Simulation summary

r2SCAN meta-GGA run on In4GaPAs4 (Cm), Sb substituting for As (site 4 of 4), 8.33% Sb finished: lattice constant a = 14.06 Å, lattice constant b = 4.244 Å, lattice constant c = 10.42 Å, mean distance from the doped site to its 4 nearest neighbours = 2.739 Å, change in volume per atom = 1.466 %
GGA-PBEsol run on Fe₄Co (P3̄m1, no. 164), (101̄0) facet, film 4.2 angstroms in thickness (remark: doubtful) finished: mean distance to the nearest neighbour = 2.363 Å, distance between the film's outermost nuclei = 3.157 Å, shortest distance between two atoms = 2.323 Å
HSE06 hybrid DFT run on NiCuAl₃ (R3m, no. 160), (112̄0) facet, film 8.3 angstroms in thickness finished: density of states within about 0.2 eV of the Fermi level = 0.346 states/eV per atom
GGA-PBEsol run on Zr₅S₂ (C2/c, no. 15), (001) facet, film 15.9 angstroms in thickness finished: work function = 3.54 eV
HSE06 hybrid DFT run on Co₂GaGe (Fm3̄m, no. 225), (110) facet, film 6.1 angstroms in thickness finished: computed band gap = 0.00 eV
PET-OMAD-S (machine-learned potential) run on Zr₂NbCN₂ (I4/mmm, no. 139) finished: volume = 11.6 Å³ per atom
rVV10 run on InGaSe₃ (Cmc2₁, no. 36), nanosheet, layer count 2 finished: electron affinity = 5.39 eV
HSEsol run on Li2BaSiTe4 (I-42m), (100) surface, 11.2 Å film finished: ionization potential = 5.98 eV
r2SCAN meta-GGA run on La₂WMoC₃ (Cm, no. 8), B_C defect (next to 1 Mo and 1 W), x_B = 6.67% finished: lattice constant a = 12.59 Å, lattice constant b = 3.455 Å, lattice constant c = 6.022 Å, mean distance from the doped site to its 2 nearest neighbours = 2.156 Å, change in volume per atom = 0.794 %
GGA-PBEsol run on YGa2Sb (P4/mmm), Ge substituting for Sb, 1 in 8 finished: density of states within about 0.4 eV of the Fermi level = 0.385 states/eV per atom
GGA-PBEsol run on Mn₃Si₂Te₆ (P3̄1c, no. 163), v_Te⁰ defect, 44-atom simulation cell, with respect to the elemental phases (remark: not the ground state) finished: formation energy = 1.43 eV
MS-B86bl run on CdGaAsS (R3m, no. 160), (112̄0) facet, film 4.0 angstroms in thickness finished: ionization potential = 5.65 eV
HSE12 run on hexagonal SrNiO₃ (P6₃/mmc, no. 194) finished: computed band gap = 3.56 eV
DFT-LDA run on Co₃Sn₂Se₂ (R3̄m, no. 166), Pb_Sn defect (8-fold site), sublattice concentration 1/8 finished: density of states within about 0.4 eV of the Fermi level = 0.701 states/eV per atom, spin polarisation near the Fermi level = 3.02 %, net spin moment of the cell = 3.117 μB, largest spin moment on one atom = 0.266 μB
HSE03 run on La₂Au₃Ag (Fmmm, no. 69), In_Au defect (site 1 of 2), sublattice concentration 1/18 finished: density of states within about 0.4 eV of the Fermi level = 0.635 states/eV per atom
GGA-PBEsol run on Ni4Mn3Fe (I4/mmm) finished: density = 8.184 g/cm³, mean distance to the nearest neighbour = 2.486 Å, lattice constant a = 5.356 Å, mean distance from Fe to its 12 nearest neighbours = 2.550 Å, mean distance from Mn to its 12 nearest neighbours = 2.550 Å
HSE03 run on NaLiBeGeSe₄ (I4̄, no. 82) (remark: doubtful: the cell and its end members may not have kept one structure) finished: energy of mixing from Na2BeGeSe4 and Li2BeGeSe4 in the I-4 structure = 11.84 meV/atom
r2SCAN+rVV10+SOC run on Sb2Se2Te (R3m), Ta substituting for Sb (next to 6 Se), 1 in 14 finished: substitution energy = -0.42 eV
GGA-PBEsol run on Fe₂B (I4/mcm, no. 140), Mg_Fe defect, sublattice concentration 1/16 finished: lattice constant a = 5.010 Å, lattice constant c = 4.195 Å, mean distance from the doped site to its 15 nearest neighbours = 2.512 Å, change in volume per atom = 1.999 %
r2SCAN meta-GGA run on Cs₂PbCl₂At₂ (I4/mmm, no. 139), v_Pb⁰ defect, periodic cell with 35 atoms finished: mean outward shift of the defect site's first shell of neighbours = 0.127 Å, largest shift of a host atom = 0.236 Å
r2SCAN+SOC run on WPd5Cu4 (P4/mmm), (101) surface, 11.0 Å film (remark: doubtful: it includes the strain energy of another functional's geometry) finished: surface energy = 1.94 J/m²
PET-OMat-S (machine-learned potential) run on Pd₃Bi (Pmma, no. 51), P_Bi defect (site 2 of 2), sublattice concentration 1/8 finished: substitution energy = 0.41 eV
DFT-LDA run on MnFe₄PtNi₂ (Cm, no. 8), (010) facet, film 6.8 angstroms in thickness finished: work function = 4.11 eV
r2SCAN+rVV10 run on NbMn₈Ru₃ (P3m1, no. 156), v_Ru⁰ defect (next to 12 Mn, 3 Nb and 1 Ru), periodic cell with 36 atoms finished: density of states within about 0.4 eV of the Fermi level = 1.081 states/eV per atom
GGA-PBEsol run on NdNiSb2 (P4/nmm) finished: largest spin moment on one atom = 3.035 μB
r2SCAN+rVV10 run on YFeF₆ (C2/m, no. 12) finished: lattice constant a = 5.304 Å, lattice constant c = 5.095 Å, density = 4.135 g/cm³, mean distance to the nearest neighbour = 1.960 Å, β of the conventional cell = 101.4 °, mean spacing of the layers = 3.922 Å
HSE06+D3(BJ) run on Ca₂CdI₆ (C2/m, no. 12), v_I⁰ defect (next to 2 Ca and 1 Cd), periodic cell with 27 atoms finished: computed widest gap near the Fermi level = 1.623 eV, computed gap between filled and empty levels = 0.833 eV, net spin moment of the cell = 1 μB, largest spin moment on one atom = 0.247 μB
r2SCAN meta-GGA run on AgCu₂ (Fd3̄m, no. 227), Ag_Cu⁰ defect, periodic cell with 48 atoms finished: mean outward shift of the defect site's first shell of neighbours = 0.076 Å, largest shift of a host atom = 0.087 Å
PET-OMat-S (machine-learned potential) run on Ti₄GaGe₇ (C2, no. 5), Ga_Ge⁰ defect (site 5 of 5), 48-atom simulation cell, with respect to the elemental phases finished: formation energy = -0.11 eV
HSE06 hybrid DFT run on Rb₂AgNbS₄ (Fddd, no. 70), (010) facet, film 16.9 angstroms in thickness finished: computed band gap = 2.52 eV
r2SCAN meta-GGA run on VW₂Si₆ (C222, no. 21), (001) facet, film 6.4 angstroms in thickness finished: surface energy = 2.25 J/m²
DFT-LDA run on Hf₂TiO₆ (P4₂/mnm, no. 136), (001) facet, film 4.7 angstroms in thickness finished: computed smallest direct gap = 2.148 eV